Calculated properties

Within DFT-r2SCAN, monoclinic ordered Mn2Ga0.5Al2.5 (space group C2/m, monoclinic) is found to have a highest magnetic moment on any atom of 3.04 μ_B, a μ_0M_s of 0.89 T, a magnitude of the spin polarization at the Fermi level of 18 % and a lowest energy among non-FM spin configurations, referenced to FM of 24 meV per magnetic atom.
GeCl (space group R-3m) was studied in r2SCAN+D4, where its low-frequency dielectric constant equals 10.
Within r2SCAN with spin-orbit coupling, tetradymite-type Bi2TeSe2 is found to have an E_inv (r2SCAN, negative for inverted bands) of 0.15 eV.
Within DFT-r2SCAN, orthorhombic Sc5Si2Sb2 (space group Cmce, orthorhombic) is found to have a current spin polarization (I_maj − I_min)/(I_maj + I_min) of 0.00 %, a lowest intraband plasma frequency over all polarization directions of 1.31 eV, a largest plasma energy ħω_p along any direction of 2.19 eV, a resistivity–mean free path product of 30.7 10⁻¹⁶ Ω m², a minimum ρλ over the transport axes of 25.9 10⁻¹⁶ Ω m² and a ρλ along the worst axis of 48.7 10⁻¹⁶ Ω m².